DFT results

We ran r2SCAN meta-GGA on NpPtSb in F-43m and found that its energy separation to the next valence band of the same spin is 0.00 eV.

When GdGaO3 in Pnma is calculated with r2SCAN meta-GGA, the energy separation to the next valence band of the same spin is 0.00 eV.

When CeCr2VO6 in R3 is calculated with r2SCAN+U, the energy separation to the next valence band of the same spin is 1.16 eV and the energy offset to the valence-band maximum of the other spin channel is 1.86 eV.

We ran r2SCAN+U on rhombohedral ScTiV2O6 in R3, No. 146 and found that its energy separation to the next valence band of the same spin is 0.00 eV.

We ran r2SCAN+rVV10 on trigonal RbLiOsBr6 in P312, No. 149 and found that its energy separation to the next valence band of the same spin is 0.42 eV.

We ran r2SCAN meta-GGA on tetragonal Ag2FeSnS4 in I-42m, No. 121 and found that its energy separation to the next valence band of the same spin is 0.59 eV.

When monoclinic Ag(NO3)2 in C2/c, No. 15 is calculated with r2SCAN+rVV10, the energy separation to the next valence band of the same spin is 0.17 eV.

We ran r2SCAN+rVV10 on monoclinic C8H8CuN2O6 in P2_1/c, No. 14 and found that its energy separation to the next valence band of the same spin is 0.00 eV and its energy offset to the valence-band maximum of the other spin channel is 0.12 eV.